Q: What does PBEsol on rescaled r²SCAN geometries give for an unsupported 1.11-nm-thick nanosheet with (111) faces, made of cubic Ir (iridium) [#225] (5 monolayers) (remark: this method missed its lab check on elements' work functions)?
A: The work function is 5.66 eV.

Q: What does RPBE//r²SCAN+rVV10 give for the clean (100) surface of cubic TaN after uptake of 2.6 F atoms/nm² (0.77 nm² slab cell) (remark: the starting surface has a lower form)?
A: The work function is 4.18 eV and the change in work function from the unmodified surface is 1.24 eV.

Task: estimate the r²SCAN+rVV10 result for an Nb(100) substrate with a pseudomorphic V coating (2 monolayers).
Answer: work function 3.82 eV, shortest distance from the first layer to substrate Nb 2.79 Å, Bader charge per atom of the first layer 0.11 e, magnitude of the top layer's Hirshfeld spin moment per atom 2.12 μB and top layer's d-band centre relative to the Fermi level 0.98 eV

Q: What does RPBE on rescaled r²SCAN geometries give for an unsupported 0.41-nm-thick nanosheet with (010) faces, made of orthorhombic TiSi2 (titanium disilicide) [#70] (cell axes a, b, c in order of increasing length, atomic layers: 6, termination: Si on both faces, unrelaxed outermost Si–Ti interlayer spacing: 0.72 Å) (remark: this method missed its lab check on elements' work functions; partly reconstructed from the ideal cut)?
A: The work function is 4.26 eV.

Task: estimate the rev-vdW-DF2 result for NO/Ni(111) (slab cell with a surface area of 0.85 nm²) (remark: a forced packing, past saturation).
Answer: work function (16.5 per nm²) 6.57 eV and mean Bader charge per adsorbate (16.5 per nm²) -0.41 e

Task: estimate the rev-vdW-DF2//r²SCAN+rVV10 result for I/NiAl(110) with 4.3 I atoms nm⁻² adsorbed on the originally clean surface (0.92 nm² slab cell) (remark: r2SCAN+rVV10 missed its lab check on level shifts).
Answer: work function 4.21 eV and change in work function from the unmodified surface -0.68 eV

Task: estimate the rev-vdW-DF2 result for CH3/Ru(10-15) (slab cell with a surface area of 1.35 nm²).
Answer: work function (0.7 per nm²) 4.74 eV, mean Bader charge per adsorbate (0.7 per nm²) -0.28 e, work function (3.0 per nm²) 4.22 eV, mean Bader charge per adsorbate (3.0 per nm²) -0.31 e, work function (4.4 per nm²) 4.06 eV and mean Bader charge per adsorbate (4.4 per nm²) -0.31 e

Task: estimate the r²SCAN result for an unsupported 0.62-nm-thick nanosheet with (110) faces, made of cubic CoSi (cobalt monosilicide) [#198] (thickness 12 atomic layers, Si outermost on both faces, cuts 0.58 Å above the Co/Si layer beneath) (remark: this method missed its lab check on elements' work functions; magnetic here, unlike the bulk, perhaps spuriously).
Answer: work function 5.04 eV

Q: What does r²SCAN+rVV10 give for an epitaxial Os film lattice-matched in plane to the bare TiC(100) substrate (1-monolayer film)?
A: The work function is 4.11 eV, the shortest distance from the first layer to substrate C is 1.88 Å, the Bader charge per atom of the first layer is -0.21 e, the magnitude of the top layer's Hirshfeld spin moment per atom is 0.00 μB and the top layer's d-band centre relative to the Fermi level is -1.06 eV.

Q: What does rev-vdW-DF2 give for OH adsorbed on N/Ti-terminated TiN(100) (slab cell with a surface area of 1.07 nm²)?
A: The work function (12.1 per nm²) is 5.12 eV and the mean Bader charge per adsorbate (12.1 per nm²) is -0.50 e.

Task: estimate the r²SCAN+rVV10 result for bare Al(110) following chlorine adsorption, 1.1 × 10¹⁴ cm⁻² Cl added (0.90 nm² slab cell) (remark: this method missed its lab check on level shifts).
Answer: work function 4.69 eV and change in work function from the unmodified surface 0.51 eV

Task: estimate the rev-vdW-DF2 result for the CH3C adlayer on the Si-terminated (10-11) surface of hexagonal MoSi2 (slab cell with a surface area of 1.07 nm²) (remark: the surface itself rearranges).
Answer: work function (10.3 per nm²) 3.60 eV and mean Bader charge per adsorbate (10.3 per nm²) -1.63 e

Task: estimate the r²SCAN+rVV10 result for an Fe(100) substrate with a pseudomorphic Ta coating (2 monolayers).
Answer: work function 5.05 eV, shortest distance from the first layer to substrate Fe 2.67 Å, Bader charge per atom of the first layer 0.49 e, magnitude of the top layer's Hirshfeld spin moment per atom 0.01 μB and top layer's d-band centre relative to the Fermi level 0.95 eV

Task: estimate the RPBE on rescaled r²SCAN geometries result for an unsupported 2.9-nm-thick nanosheet with (100) faces, made of tetragonal CuAl2 (copper dialuminide) [#140] (29 atomic layers, symmetric Al termination, as-cut d_12 = 1.09 Å to the subsurface Al layer) (remark: this method missed its lab check on elements' work functions).
Answer: work function 4.39 eV

Q: What does r²SCAN+rVV10 give for an Pt(111) substrate with a pseudomorphic Ni coating (1-monolayer film) (remark: the slab's magnetism may be an artefact)?
A: The work function is 5.21 eV, the shortest distance from the first layer to substrate Pt is 2.56 Å, the Bader charge per atom of the first layer is 0.21 e, the magnitude of the top layer's Hirshfeld spin moment per atom is 0.92 μB and the top layer's d-band centre relative to the Fermi level is -1.52 eV.

Task: estimate the rev-vdW-DF2 result for N(CH3)2 adsorbed on Si/Ti-terminated Ti5Si3(0001) (slab cell with a surface area of 1.44 nm²).
Answer: work function (4.2 per nm²) 2.78 eV and mean Bader charge per adsorbate (4.2 per nm²) -0.73 e

Q: What does rev-vdW-DF2 give for an adlayer of acac on Al/Rh-terminated RhAl(110) (1.77 nm² cell, acac: acetylacetonate)?
A: The work function (4.0 per nm²) is 3.18 eV, the mean Bader charge per adsorbate (4.0 per nm²) is -0.94 e, the work function (4.5 per nm²) is 3.55 eV and the mean Bader charge per adsorbate (4.5 per nm²) is -0.91 e.

Q: What does r²SCAN give for an unsupported 0.89-nm-thick nanosheet with (100) faces, made of cubic Cu (copper) [#225] (5 monolayers) (remark: this method missed its lab check on elements' work functions)?
A: The work function is 4.45 eV.

Task: estimate the PBEsol on rescaled r²SCAN geometries result for an unsupported 0.61-nm-thick nanosheet with (100) faces, made of cubic Al3Sc (scandium trialuminide) [#221] (3-layer slab, Al-terminated on both sides) (remark: this method missed its lab check on elements' work functions).
Answer: work function 4.51 eV

Q: What does RPBE on rescaled r²SCAN geometries give for an unsupported 3.14-nm-thick nanosheet with (100) faces, made of cubic IrAl [#221] (21-layer slab, Al-terminated on both sides) (remark: this method missed its lab check on elements' work functions)?
A: The work function is 4.14 eV.

Q: What does rev-vdW-DF2 give for AlF/Mo(110) (slab cell with a surface area of 1.12 nm²)?
A: The work function (0.9 per nm²) is 5.38 eV, the mean Bader charge per adsorbate (0.9 per nm²) is 0.32 e, the work function (7.1 per nm²) is 4.80 eV, the mean Bader charge per adsorbate (7.1 per nm²) is 0.42 e, the work function (10.7 per nm²) is 4.91 eV and the mean Bader charge per adsorbate (10.7 per nm²) is 0.39 e.

Q: What does RPBE on rescaled PBEsol geometries give for an unsupported 4.99-nm-thick nanosheet with (110) faces, made of cubic CoAl (cobalt aluminide) [#221] (25 monolayers) (remark: this method missed its lab check on elements' work functions)?
A: The work function is 4.72 eV.

Q: What does rev-vdW-DF2 give for CH/Rh(211) (slab cell with a surface area of 1.07 nm²)?
A: The work function (0.9 per nm²) is 5.06 eV, the mean Bader charge per adsorbate (0.9 per nm²) is -0.39 e, the work function (3.7 per nm²) is 4.74 eV, the mean Bader charge per adsorbate (3.7 per nm²) is -0.38 e, the work function (5.6 per nm²) is 4.53 eV and the mean Bader charge per adsorbate (5.6 per nm²) is -0.39 e.

Task: estimate the r²SCAN result for an unsupported 3.99-nm-thick nanosheet with (111) faces, made of cubic CoSi2 (cobalt disilicide) [#225] (atomic layers: 39, termination: Si on Co (both surfaces), as-cut outer layer spacing: 0.77 Å) (remark: this method missed its lab check on elements' work functions).
Answer: work function 5.19 eV

Q: What does r²SCAN+rVV10 give for a single Au adatom on freestanding graphene with a trivacancy (V3) (adsorbed state, 69-atom supercell of the sheet)?
A: The work function (on the atom's side) is 4.36 eV.

Task: estimate the r²SCAN+rVV10 result for one Co atom on free-standing pristine graphene (where it lands, in a periodic sheet of 72 atoms).
Answer: work function (on the atom's side) 4.12 eV

Q: What does r²SCAN+rVV10 give for an Pt(111) substrate with a pseudomorphic Al coating (2 monolayers) (remark: the slab's magnetism may be an artefact)?
A: The work function is 4.02 eV, the shortest distance from the first layer to substrate Pt is 2.53 Å, the Bader charge per atom of the first layer is 1.25 e and the magnitude of the top layer's Hirshfeld spin moment per atom is 0.00 μB.

Task: estimate the r²SCAN+rVV10 result for an Pt(111) substrate with a pseudomorphic Cu coating (3 monolayers) (remark: the slab's magnetism may be an artefact).
Answer: work function 4.48 eV, shortest distance from the first layer to substrate Pt 2.61 Å, Bader charge per atom of the first layer 0.19 e, magnitude of the top layer's Hirshfeld spin moment per atom 0.00 μB and top layer's d-band centre relative to the Fermi level -2.33 eV

Q: What does rev-vdW-DF2 give for an adlayer of Cp on Si-terminated tetragonal WSi2(112) (slab cell with a surface area of 1.66 nm²) (remark: the surface itself rearranges; at best metastable in rev-vdW-DF2; a forced packing, past saturation)?
A: The work function (5.4 per nm²) is 4.18 eV and the mean Bader charge per adsorbate (5.4 per nm²) is -0.62 e.

Task: estimate the RPBE on rescaled r²SCAN geometries result for an unsupported 0.23-nm-thick nanosheet with (110) faces, made of cubic Ta (tantalum) [#229] (1 monolayer) (remark: this method missed its lab check on elements' work functions).
Answer: work function 4.63 eV

Q: What does PBEsol on rescaled r²SCAN geometries give for a freestanding nanowire (growth direction [0001], diameter 0.87 nm) of hexagonal WC (tungsten carbide) [#187] (W8C8 per period, 16 atoms in total) (remark: this method missed its lab check on elements' work functions)?
A: The work function is 4.97 eV.

Task: estimate the r²SCAN+rVV10 result for a single Ca adatom on freestanding graphene with a trivacancy (V3) (adsorbed state, 69-atom supercell of the sheet).
Answer: work function (on the atom's side) 3.27 eV